Simulation summary

## Zn substituting for Ni at the Σ3 (112)[1-10] symmetric tilt grain boundary in CsCl-type NiAl, 1.24 solute atoms per nm²
PBEsol + Landauer transport results
remark: the same calculation in r2SCAN missed its lab check on pure metals' clean boundaries; may not be converged
specific resistance added to the clean boundary's: 0.018 fΩ m²
specific resistance: 0.298 fΩ m²
mean electron reflection probability: 23.9 %
Landauer conductance per area: 0.8002 ×10¹⁵ S/m²

## Al-on-Mo substitutional defect at a C11b MoSi2 (112)/[1-10] symmetric tilt boundary, 2.44 solute atoms per nm²
PBEsol + Landauer transport results
remark: the same calculation in r2SCAN missed its lab check on pure metals' clean boundaries; may not be converged; sensitive to the cell, as the crystal has few channels
specific resistance added to the clean boundary's: 2.6 fΩ m²
specific resistance: 16.3 fΩ m²
mean electron reflection probability: 70.2 %
Landauer conductance per area: 0.04305 ×10¹⁵ S/m²

## solute carbon at the asymmetric Σ75 (3 -4 0)/(2 -11 10) interface between two body-centred cubic molybdenum grains misoriented by 52.2°, lowest arrangement found, 2.69 solute atoms per nm²
r2SCAN + Landauer transport results
remark: this method missed its lab check on pure metals' clean boundaries
specific resistance added to the clean boundary's: 0.074 fΩ m²
specific resistance: 1.02 fΩ m²
mean electron reflection probability (incident from the (3 -4 0) grain): 54.9 %
mean electron reflection probability (incident from the (2 -11 10) grain): 54.2 %
Landauer conductance per area: 0.5355 ×10¹⁵ S/m²

## Sc at the Σ5 (210)[001] symmetric tilt grain boundary in fcc Rh, substituting for Rh, 3.1 solute atoms per nm²
r2SCAN + Landauer transport results
remark: this method missed its lab check on pure metals' clean boundaries; may not be converged
specific resistance added to the clean boundary's: 0.168 fΩ m²
specific resistance: 0.476 fΩ m²
mean electron reflection probability: 52.9 %
Landauer conductance per area: 1.110 ×10¹⁵ S/m²

## N at the (10-11)[1-210] symmetric tilt grain boundary in hcp Ru, interstitial, 2.53 solute atoms per nm²
LAK + Landauer transport results
remark: the same calculation in r2SCAN missed its lab check on pure metals' clean boundaries
specific resistance added to the clean boundary's: 0.181 fΩ m²
specific resistance: 0.468 fΩ m²
mean electron reflection probability: 43.2 %
Landauer conductance per area: 0.9244 ×10¹⁵ S/m²

## solute O at the asymmetric Σ75 (3 -4 0)/(2 -11 10) interface between two CsCl-type RuAl grains misoriented by 52.2°, lowest arrangement found, 4.5 solute atoms per nm²
LAK + Landauer transport results
remark: the same calculation in r2SCAN missed its lab check on pure metals' clean boundaries; the solute changed the boundary's structure; a lower structure may exist; without spin, though a magnetic state lies lower
specific resistance added to the clean boundary's: 0.91 fΩ m²
specific resistance: 2.32 fΩ m²
mean electron reflection probability (incident from the (3 -4 0) grain): 75.8 %
mean electron reflection probability (incident from the (2 -11 10) grain): 75.9 %
Landauer conductance per area: 0.3271 ×10¹⁵ S/m²

## aluminum at a Σ3 (112)[1-10] symmetrical tilt grain boundary in face-centered cubic copper, substituting for Cu, 6.39 solute atoms per nm²
r2SCAN + Landauer transport results
remark: this method missed its lab check on pure metals' clean boundaries; may not be converged
specific resistance added to the clean boundary's: 0.163 fΩ m²
specific resistance: 0.268 fΩ m²
mean electron reflection probability: 23.2 %
Landauer conductance per area: 0.8658 ×10¹⁵ S/m²

## P substituting for Cu at the (211) twin boundary in θ-CuAl2, 2.71 solute atoms per nm²
PBEsol + Landauer transport results
remark: the same calculation in r2SCAN missed its lab check on pure metals' clean boundaries; may include another fault beside the boundary; may not be converged
specific resistance added to the clean boundary's: 0.090 fΩ m²
specific resistance: 0.957 fΩ m²
mean electron reflection probability: 48.6 %
Landauer conductance per area: 0.5079 ×10¹⁵ S/m²

## Σ5 (210) symmetric tilt grain boundary about the [001] axis in L12 Al3Sc, with P substituting for Al, 0.89 solute atoms per nm²
LAK + Landauer transport results
remark: the same calculation in r2SCAN missed its lab check on pure metals' clean boundaries; may not be converged
specific resistance added to the clean boundary's: 0.16 fΩ m²
specific resistance: 1.73 fΩ m²
mean electron reflection probability: 49.8 %
Landauer conductance per area: 0.2885 ×10¹⁵ S/m²

## Co at the Σ5 (210)[001] symmetric tilt grain boundary in fcc Ir, substituting for Ir, 3.03 solute atoms per nm²
r2SCAN + Landauer transport results
remark: this method missed its lab check on pure metals' clean boundaries; what a magnetic solute adds depends strongly on the functional; may not be converged
specific resistance added to the clean boundary's: 0.175 fΩ m²
specific resistance: 0.630 fΩ m²
mean electron reflection probability: 56.4 %
Landauer conductance per area: 0.8942 ×10¹⁵ S/m²

## C in place of Si at the (113) twin boundary in C54-phase TiSi2, 1.4 solute atoms per nm², with a the shortest axis and c the longest
r2SCAN + Landauer transport results
remark: this method missed its lab check on pure metals' clean boundaries; may not be converged
specific resistance added to the clean boundary's: -0.030 fΩ m²
specific resistance: 1.64 fΩ m²
mean electron reflection probability: 49.7 %
Landauer conductance per area: 0.3024 ×10¹⁵ S/m²

## Ni substituting for Si at the asymmetric 104° grain boundary (2 -3 5)/(-1 0 -1) in MnP-type NiSi, lowest arrangement found, 1.58 antisite atoms per nm²
PBEsol + Landauer transport results
remark: the same calculation in r2SCAN missed its lab check on pure metals' clean boundaries; includes any change in the boundary's own structure; may depend on the cell's size; may not be converged
specific resistance added to the clean boundary's: 0.016 fΩ m²

## Σ11 (113) symmetric tilt grain boundary about the [1-10] axis in fluorite CoSi2, with Al substituting for Si, 1.07 solute atoms per nm²
r2SCAN + Landauer transport results
remark: this method missed its lab check on pure metals' clean boundaries; may not be converged
specific resistance added to the clean boundary's: -0.26 fΩ m²
specific resistance: 1.73 fΩ m²
mean electron reflection probability: 58.1 %
Landauer conductance per area: 0.3362 ×10¹⁵ S/m²